formula  space group  case  method  remark  result  measured
cubic NbIrCuAl  F-43m  -  r²SCAN  -  cell parameter a 6.160 angstrom  -
rhombohedral Ba2Pd6AlAs  R-3m  In substituting for Al (In_Al), sublattice concentration 1/4  r²SCAN  -  cell parameter a 6.693 angstrom; c-axis length 17.22 angstrom; average distance from the dopant site to its 6 nearest neighbors 2.633 angstrom; ΔV_atom/V_atom 1.410 %  -
tetragonal Cu2ZnAlTe4  I-42m  -  r²SCAN  -  cell parameter a 5.951 angstrom; c-axis length 12.22 angstrom  -
tetragonal InTe  I4/mcm  Lu substituting for In (Lu_In) (10-fold site), sublattice concentration 1/16  r²SCAN  -  cell parameter a 8.359 angstrom; c-axis length 7.321 angstrom; ΔV_atom/V_atom -4.113 %  -
MoRu2  -  slab cut parallel to the (0001) plane, thickness ≈ 13 Å  PBEsol  -  cell parameter a 2.727 angstrom; avg. NN distance r_NN 2.591 angstrom; vertical distance between the top and bottom atoms 10.71 angstrom  -
orthorhombic ordered Ga0.875Al0.125Sb  Amm2  Ge substituting for Ga (Ge_Ga) (site 3 of 4), sublattice concentration 1/14  r²SCAN  -  cell parameter a 8.745 angstrom; b lattice parameter 8.818 angstrom; c-axis length 12.16 angstrom; average distance from the dopant site to its 4 nearest neighbors 2.703 angstrom; ΔV_atom/V_atom 1.300 %  -
orthorhombic Sr2CuO3  Immm  Ag substituting for Sr (Ag_Sr), sublattice concentration 1/10  r²SCAN  -  cell parameter a 3.519 angstrom; b lattice parameter 3.891 angstrom; c-axis length 12.53 angstrom; average distance from the dopant site to its 7 nearest neighbors 2.658 angstrom; ΔV_atom/V_atom -1.129 %  -
wurtz-stannite Ag2CdGeS4  -  Hg substituting for Cd (Hg_Cd), sublattice concentration 1/4  HSE06  -  cell parameter a 7.833 angstrom; b lattice parameter 7.138 angstrom; c-axis length 6.666 angstrom; average distance from the dopant site to its 4 nearest neighbors 2.578 angstrom; ΔV_atom/V_atom 0.083 %  -
rhombohedral La2PbTiO6  R3  -  r²SCAN  -  cell parameter a 5.920 angstrom; c-axis length 15.33 angstrom  -
monoclinic Ga3Al3P5Sb  Cm  Ge substituting for Al (Ge_Al) (site 1 of 3), sublattice concentration 1/9  r²SCAN  -  cell parameter a 17.14 angstrom; b lattice parameter 3.960 angstrom; c-axis length 7.910 angstrom; average distance from the dopant site to its 4 nearest neighbors 2.406 angstrom; ΔV_atom/V_atom 0.258 %  -
orthorhombic In3NAsSb  Imm2  C substituting for N (C_N), sublattice concentration 1/5  r²SCAN  -  cell parameter a 4.047 angstrom; b lattice parameter 4.169 angstrom; c-axis length 18.07 angstrom; average distance from the dopant site to its 4 nearest neighbors 2.279 angstrom; ΔV_atom/V_atom 0.227 %  -
monoclinic RbBeCl3  C2/m  -  HSE06  -  cell parameter a 11.36 angstrom; b lattice parameter 8.879 angstrom; c-axis length 5.469 angstrom  -
alpha-UO3  P-3m1  Cl substituting for O (Cl_O) (2-fold site), sublattice concentration 1/27  PBEsol  doubtful: the cells may differ in a second way, such as a distortion that only some of them made, so their differences needn't come from the stated change  cell parameter a 3.705 angstrom; c-axis length 4.312 angstrom; average distance from the dopant site to its 2 nearest neighbors 2.528 angstrom; ΔV_atom/V_atom 5.279 %  -
orthorhombic CuGeO3  Pmma  Pd substituting for Ge (Pd_Ge), Pd doping level: 12.5%  r2SCAN+rVV10  not the ground state; doubtful  cell parameter a 8.154 angstrom; b lattice parameter 2.953 angstrom; c-axis length 4.815 angstrom; average distance from the dopant site to its 4 nearest neighbors 2.018 angstrom; ΔV_atom/V_atom -0.466 %  -
MgPd3Au12  P4/mmm  Pt substituting for Pd (site 2 of 2), 1 in 6  r²SCAN  -  cell parameter a 4.075 angstrom; c-axis length 16.32 angstrom; average distance from the dopant site to its 12 nearest neighbors 2.884 angstrom; ΔV_atom/V_atom 0.079 %  -
rock-salt VN  Fm-3m  -  r²SCAN  -  cell parameter a 4.106 angstrom; crystal density 6.230 g/cm^3; avg. NN distance r_NN 2.053 angstrom; mean separation ⟨d⟩ between vanadium and its 6 closest neighbors 2.053 angstrom  a = 4.13 Å (NaCl type), density 6.1 g/cm³ (face-centred cubic)